| Formula | Symmetry | Theory | N-type doping limit below the conduction-band bottom [eV] | P-type doping limit above the valence-band top [eV] |
|---|---|---|---|---|
| Ag2HgSnTe2S2 | C2 | the study of doping limits (r2SCAN+rVV10, against HSE06's band edges) | -0.088 | 0.20 |